DFT results

With hybrid DFT (HSE06), we obtain for oxygen vacancy in amorphous In–Ga–Zn–O (In:Ga:Zn = 2:1:3) (sample #4 (162 atoms), Fermi level at the CBM, relative to ½O2) (remark: a learned potential made the glass; not checked against measurements; corrected for the glass's own relaxation) a min. E_f over sites (charge state +2) of 1.34 eV.
With DFT (r2SCAN), we obtain for V_O in a-In-Ga-O (In:Ga = 1:1) (sample #8 (180 atoms), Fermi level at the CBM, relative to ½O2) (remark: a learned potential made the glass; not checked against measurements) a min. E_f over sites (charge state 0) of 2.79 eV.
With DFT (r2SCAN), we obtain for O-site vacancy in a low-density amorphous InGaZnO4 model (5.53 g/cm³) (sample #7 (168 atoms), Fermi level at the CBM, relative to ½O2) (remark: a learned potential made the glass; not checked against measurements; corrected for the glass's own relaxation) a min. E_f over sites (charge state 0) of 2.40 eV.
With DFT (r2SCAN), we obtain for an O vacancy in amorphous Ga-Zn oxide (Ga:Zn = 5:1) (174-atom sample no. 1, Fermi level at the conduction band minimum, against ½O2) (remark: a learned potential made the glass; not checked against measurements; corrected for the glass's own relaxation) a min. E_f over sites (charge state +2) of 2.91 eV.
With DD-PBE0, we obtain for interstitial H in amorphous Ga-Zn oxide (Ga:Zn = 1:2) (156-atom sample no. 6, Fermi level at the conduction band minimum, against ½H2) (remark: a learned potential made the glass; not checked against measurements; includes a lasting rearrangement of the glass) a formation energy of the charge -1 defect at its most stable site as an OH group with two electrons trapped alongside of -0.40 eV.
Calculations on H at an interstitial site in a-In2O3 (sample #3 (180 atoms), Fermi level at the CBM, relative to ½H2) with hybrid DFT (HSE06) (remark: a learned potential made the glass; not checked against measurements; includes a lasting rearrangement of the glass) yield a formation energy of the charge -1 defect at its most stable site as an OH group with two electrons trapped alongside of -0.38 eV.
Calculations on H interstitial in amorphous Ga-Zn-O (Ga:Zn = 1:5) (sample #6 (150 atoms), Fermi level at the CBM, relative to ½H2) with HISS (remark: a learned potential made the glass; not checked against measurements) yield a ΔEf(q = -1) at the lowest-energy site, with q = -1 limited to the hydride of 0.33 eV.
With HISS, we obtain for interstitial H in amorphous In-Ga-Zn oxide (In:Ga:Zn = 1:3:2) (168-atom sample no. 6, Fermi level at the conduction band minimum, against ½H2) (remark: a learned potential made the glass; not checked against measurements) a min. E_f over sites (charge state +1) of -0.13 eV, a ΔEf(q = -1) at the lowest-energy site, with q = -1 limited to the hydride of 0.21 eV and a formation energy of the charge -1 defect at its most stable site as an OH group with two electrons trapped alongside of -0.19 eV.
Calculations on oxygen vacancy in amorphous In–Ga–Zn–O (In:Ga:Zn = 2:3:1) (sample #4 (174 atoms), Fermi level at the CBM, relative to ½O2) with DD-PBE0 (remark: a learned potential made the glass; not checked against measurements; corrected for the glass's own relaxation) yield a min. E_f over sites (charge state +2) of 3.32 eV.
With DD-PBE0, we obtain for oxygen vacancy in amorphous In–Ga–Zn–O (In:Ga:Zn = 4:2:3) (sample #6 (168 atoms), Fermi level at the CBM, relative to ½O2) (remark: a learned potential made the glass; not checked against measurements; corrected for the glass's own relaxation) a min. E_f over sites (charge state +2) of 2.71 eV.
With DFT (r2SCAN), we obtain for a-In-Ga-Zn-O (In:Ga:Zn = 1:1:2) containing an H_i defect (sample #4 (162 atoms), Fermi level at the CBM, relative to ½H2) (remark: a learned potential made the glass; not checked against measurements; includes a lasting rearrangement of the glass) a formation energy of the charge -1 defect at its most stable site as an OH group with two electrons trapped alongside of -0.08 eV.
Calculations on V_O in a-In-Ga-O (In:Ga = 1:2) (sample #7 (180 atoms), Fermi level at the CBM, relative to ½O2) with HISS (remark: a learned potential made the glass; not checked against measurements) yield a min. E_f over sites (charge state +2) of 2.52 eV and a min. E_f over sites (charge state 0) of 2.80 eV.
With HISS, we obtain for H interstitial in amorphous In-Zn-O (In:Zn = 1:3) (sample #1 (153 atoms), Fermi level at the CBM, relative to ½H2) (remark: a learned potential made the glass; not checked against measurements; includes a lasting rearrangement of the glass) a formation energy of the charge -1 defect at its most stable site as an OH group with two electrons trapped alongside of -0.32 eV.
Calculations on an O vacancy in amorphous In-Ga-Zn oxide (In:Ga:Zn = 1:1:4) (156-atom sample no. 4, Fermi level at the conduction band minimum, against ½O2) with HISS (remark: a learned potential made the glass; not checked against measurements; corrected for the glass's own relaxation) yield a min. E_f over sites (charge state +2) of 3.15 eV and a min. E_f over sites (charge state 0) of 2.61 eV.
With hybrid DFT (HSE06), we obtain for an O vacancy in amorphous In-Ga oxide (In:Ga = 2:1) (180-atom sample no. 7, Fermi level at the conduction band minimum, against ½O2) (remark: a learned potential made the glass; not checked against measurements) a min. E_f over sites (charge state +2) of 1.37 eV and a min. E_f over sites (charge state 0) of 2.46 eV.
Calculations on V_O in a-Ga-Zn-O (Ga:Zn = 2:1) (sample #6 (168 atoms), Fermi level at the CBM, relative to ½O2) with DD-PBE0 (remark: a learned potential made the glass; not checked against measurements; corrected for the glass's own relaxation) yield a min. E_f over sites (charge state 0) of 2.71 eV.
Calculations on a-In-Ga-Zn-O (In:Ga:Zn = 1:4:1) containing an H_i defect (sample #6 (174 atoms), Fermi level at the CBM, relative to ½H2) with HSE06 (relaxed in HSE06) (remark: a learned potential made the glass; not checked against measurements; includes a lasting rearrangement of the glass) yield a formation energy of the charge -1 defect at its most stable site as an OH group with two electrons trapped alongside of -0.55 eV.
With DD-PBE0, we obtain for H interstitial in amorphous In-Zn-O (In:Zn = 1:5) (averaged over samples, EF at the CBM, relative to ½H2) (remark: a learned potential made the glass; not checked against measurements) a min. E_f over sites (charge state +1) of -0.82 eV and a ΔEf(q = -1) at the lowest-energy site, with q = -1 limited to the hydride of 0.38 eV.
Calculations on interstitial H in amorphous In-Zn oxide (In:Zn = 5:1) (174-atom sample no. 7, Fermi level at the conduction band minimum, against ½H2) with HISS (remark: a learned potential made the glass; not checked against measurements) yield a min. E_f over sites (charge state +1) of -1.38 eV, a ΔEf(q = -1) at the lowest-energy site, with q = -1 limited to the hydride of 0.57 eV and a formation energy of the charge -1 defect at its most stable site as an OH group with two electrons trapped alongside of 0.81 eV.
With hybrid DFT (HSE06), we obtain for a-In-Ga-Zn-O (In:Ga:Zn = 1:2:1) containing an H_i defect (sample #1 (171 atoms), Fermi level at the CBM, relative to ½H2) (remark: a learned potential made the glass; not checked against measurements) a min. E_f over sites (charge state +1) of -0.83 eV and a ΔEf(q = -1) at the lowest-energy site, with q = -1 limited to the hydride of 0.44 eV.
With DD-PBE0, we obtain for interstitial H in amorphous In-Ga-Zn oxide (In:Ga:Zn = 2:1:1) (171-atom sample no. 3, Fermi level at the conduction band minimum, against ½H2) (remark: a learned potential made the glass; not checked against measurements) a min. E_f over sites (charge state +1) of -1.02 eV, a ΔEf(q = -1) at the lowest-energy site, with q = -1 limited to the hydride of 0.44 eV and a formation energy of the charge -1 defect at its most stable site as an OH group with two electrons trapped alongside of 0.06 eV.
Calculations on a-In-Ga-Zn-O (In:Ga:Zn = 3:1:1) containing an H_i defect (sample #1 (168 atoms), Fermi level at the CBM, relative to ½H2) with hybrid DFT (HSE06) (remark: a learned potential made the glass; not checked against measurements; includes a lasting rearrangement of the glass) yield a formation energy of the charge -1 defect at its most stable site as an OH group with two electrons trapped alongside of 0.03 eV.
With HISS, we obtain for H interstitial in amorphous Ga-Zn-O (Ga:Zn = 1:1) (sample #2 (162 atoms), Fermi level at the CBM, relative to ½H2) (remark: a learned potential made the glass; not checked against measurements; corrected for the glass's own relaxation) a min. E_f over sites (charge state +1) of 0.03 eV.
Calculations on a-In-Ga-Zn-O (In:Ga:Zn = 5:1:6) containing an H_i defect (sample #1 (162 atoms), Fermi level at the CBM, relative to ½H2) with HSE06 (relaxed in HSE06) (remark: a learned potential made the glass; not checked against measurements) yield a min. E_f over sites (charge state +1) of -1.21 eV and a ΔEf(q = -1) at the lowest-energy site, with q = -1 limited to the hydride of 1.04 eV.
Calculations on oxygen vacancy in amorphous In–Ga–Zn–O (In:Ga:Zn = 1:3:6) (sample #2 (154 atoms), Fermi level at the CBM, relative to ½O2) with DFT (r2SCAN) (remark: a learned potential made the glass; not checked against measurements; corrected for the glass's own relaxation) yield a min. E_f over sites (charge state +2) of 2.14 eV.
With HSE06 (relaxed in HSE06), we obtain for H interstitial in amorphous In-Zn-O (In:Zn = 2:1) (sample #8 (168 atoms), Fermi level at the CBM, relative to ½H2) (remark: a learned potential made the glass; not checked against measurements; corrected for the glass's own relaxation) a min. E_f over sites (charge state +1) of -1.55 eV.
With DFT (r2SCAN), we obtain for oxygen vacancy in amorphous In–Ga–Zn–O (In:Ga:Zn = 4:1:1) (sample #5 (174 atoms), Fermi level at the CBM, relative to ½O2) (remark: a learned potential made the glass; not checked against measurements; corrected for the glass's own relaxation) a min. E_f over sites (charge state +2) of 1.39 eV.
Calculations on H interstitial in amorphous In-Sn-O (In:Sn = 9:1) (sample #5 (153 atoms), Fermi level at the CBM, relative to ½H2) with DD-PBE0 (remark: a learned potential made the glass; not checked against measurements) yield a min. E_f over sites (charge state +1) of -1.16 eV, a ΔEf(q = -1) at the lowest-energy site, with q = -1 limited to the hydride of 1.34 eV and a formation energy of the charge -1 defect at its most stable site as an OH group with two electrons trapped alongside of 0.72 eV.
With HISS, we obtain for a-Ga2O3 containing one V_O (sample #2 (180 atoms), Fermi level at the CBM, relative to ½O2) (remark: a learned potential made the glass; not checked against measurements) a min. E_f over sites (charge state +2) of 4.50 eV and a min. E_f over sites (charge state 0) of 3.11 eV.
With DD-PBE0, we obtain for V_O in a-In-Ga-O (In:Ga = 1:5) (sample #8 (180 atoms), Fermi level at the CBM, relative to ½O2) (remark: a learned potential made the glass; not checked against measurements) a min. E_f over sites (charge state +2) of 3.61 eV and a min. E_f over sites (charge state 0) of 2.84 eV.
Calculations on an O vacancy in amorphous In-Zn oxide (In:Zn = 1:2) (156-atom sample no. 2, Fermi level at the conduction band minimum, against ½O2) with HISS (remark: a learned potential made the glass; not checked against measurements; corrected for the glass's own relaxation) yield a min. E_f over sites (charge state +2) of 2.50 eV and a min. E_f over sites (charge state 0) of 2.68 eV.
With hybrid DFT (HSE06), we obtain for oxygen vacancy in amorphous In–Ga–Zn–O (In:Ga:Zn = 2:1:2) (sample #4 (161 atoms), Fermi level at the CBM, relative to ½O2) (remark: a learned potential made the glass; not checked against measurements; corrected for the glass's own relaxation) a min. E_f over sites (charge state +2) of 1.67 eV.